Computed values

Crystal & Space group & Case & Method & Lowest static phonon frequency in the supercell at 300 K (SCPH, machine-learned potential) [cm-1] & Static frequency of the softest cell-doubling mode at 300 K (SCPH, machine-learned potential) [cm-1] & SCPH anharmonicity score at 300 K computed with a machine-learned interatomic potential & Vibrational free energy at 300 K from SCPH with a machine-learned potential [meV atom⁻¹] & Lowest temperature of dynamical stability from SCPH with an MLIP [K] \\
\hline
Cu$_{2}$BaTe$_{2}$ & Pnma, orthorhombic & temperature: 300 & PET-MAD, anharmonic (SCPH), on a structure that the potential relaxed and DFT didn't & 23 & 23 & 0.35 & -62.0 & 0.0 \\
Ni$_{5}$CaSi$_{3}$ & Cmcm, orthorhombic & temperature: 300 & PET-MAD, anharmonic (SCPH), on a structure that the potential relaxed and DFT didn't & 52 & 64 & 0.20 & 8.5 & 0.0 \\